Calculated properties

Crystal & Space group & Method & Theoretical offset of the absorption onset above the band gap [eV] & Energy at which direct absorption first reaches 10 per micrometre [eV] & Coefficient of direct absorption for 589 nm light [per μm] & Ideal solar conversion efficiency of a 0.5 micron thick PV cell without phonon-assisted absorption [%] \\
\hline
Hg$_{2}$GeTe$_{4}$ & I$\bar{4}$ & r2SCAN+rVV10 shifted to the HSE06 gap & 0.09 & 1.81 & 33 & 23.8 \\